DFT results

With GGA-PBEsol, we obtain for CrIn$_{2}$S$_{4}$ (Imma) a D(E) averaged from about 0.4 eV below to about 0.4 eV above E$_{F}$ of 0.311 states/eV per atom, a spin polarization around the Fermi energy of -4.83 % and a largest single-site spin moment (m$_{max}$) of 2.820 μ_B. With r²SCAN+D3(BJ)-ATM, we obtain for a neutral vacancy on the N sublattice (V$_{N}$) (site 1 of 4) in ordered Hf$_{0.875}$Zr$_{0.125}$N (P-1) (periodic cell with 32 atoms) a D(E) averaged from about 0.4 eV below to about 0.4 eV above E$_{F}$ of 0.302 states/eV per atom. Calculations on PtRhScZn (F-43m) with GGA-PBEsol yield a D(E) averaged from about 0.4 eV below to about 0.4 eV above E$_{F}$ of 0.421 states/eV per atom. With DFT-LDA, we obtain for BaGaMnPd (Cm) a D(E) averaged from about 0.4 eV below to about 0.4 eV above E$_{F}$ of 0.754 states/eV per atom, a spin polarization around the Fermi energy of -27.57 % and a largest single-site spin moment (m$_{max}$) of 3.625 μ_B. Calculations on CaCu$_{4}$Mg$_{4}$Sc (P-1) with DFT-LDA yield a D(E) averaged from about 0.4 eV below to about 0.4 eV above E$_{F}$ of 0.514 states/eV per atom. With r²SCAN, we obtain for an Ag atom occupying a Ru lattice site (Ag$_{Ru}$) in RuTa$_{3}$ (Fm-3m) (1/8 substitution) a D(E) averaged from about 0.4 eV below to about 0.4 eV above E$_{F}$ of 0.639 states/eV per atom. Calculations on neutral interstitial O (O$_{i}$) in Rh$_{4}$Ru (C2/m) (periodic cell with 30 atoms) with vdW-DF-C09 yield a D(E) averaged from about 0.4 eV below to about 0.4 eV above E$_{F}$ of 1.186 states/eV per atom. With HSE, we obtain for ordered BaSn$_{0.75}$Ge$_{2.25}$ (Cm) a D(E) averaged from about 0.4 eV below to about 0.4 eV above E$_{F}$ of 0.361 states/eV per atom. With r²SCAN, we obtain for Mo$_{4}$Pd$_{5}$Pt$_{3}$ (C2) a D(E) averaged from about 0.4 eV below to about 0.4 eV above E$_{F}$ of 0.615 states/eV per atom and an alloy formation enthalpy from the Immm parent compounds MoPt$_{2}$ and MoPd$_{2}$ of -20.36 meV per atom. Calculations on a Ti atom occupying an Ir lattice site (Ti$_{Ir}$) in L12 Ir$_{3}$V (1/24 substitution) with vdW-DF2 yield a D(E) averaged from about 0.4 eV below to about 0.4 eV above E$_{F}$ of 0.729 states/eV per atom. Calculations on a neutral vacancy on the Se sublattice (V$_{Se}$) (next to 3 Cu and 1 Ti) in Cu$_{6}$GeSe$_{8}$Ti (I-4m2) (periodic cell with 32 atoms) with GGA-PBEsol yield a D(E) averaged from about 0.4 eV below to about 0.4 eV above E$_{F}$ of 0.432 states/eV per atom. Calculations on a Cd atom occupying a Bi lattice site (Cd$_{Bi}$) in BiGe$_{2}$Y$_{2}$ (P4/mbm) (1/6 substitution) with r²SCAN yield a D(E) averaged from about 0.4 eV below to about 0.4 eV above E$_{F}$ of 0.446 states/eV per atom. Calculations on MgMo$_{2}$Si$_{2}$ (P4/mbm) with LAK yield a D(E) averaged from about 0.4 eV below to about 0.4 eV above E$_{F}$ of 0.145 states/eV per atom. Calculations on a Zr atom occupying a La lattice site (Zr$_{La}$) (15-fold site) in AlLa$_{3}$O (Cmcm) (1/18 substitution) with GGA-PBEsol yield a D(E) averaged from about 0.4 eV below to about 0.4 eV above E$_{F}$ of 0.845 states/eV per atom. Calculations on ScFeCo2C (P4/mmm) with GGA-PBEsol yield a D(E) averaged from about 0.4 eV below to about 0.4 eV above E$_{F}$ of 0.682 states/eV per atom, a spin polarization around the Fermi energy of -25.24 % and a largest single-site spin moment (m$_{max}$) of 0.508 μ_B. Calculations on a Pt atom occupying a W lattice site (Pt$_{W}$) in As$_{2}$W (C2/m) (16.7% Pt-doped) with DFT-LDA yield a D(E) averaged from about 0.4 eV below to about 0.4 eV above E$_{F}$ of 0.433 states/eV per atom.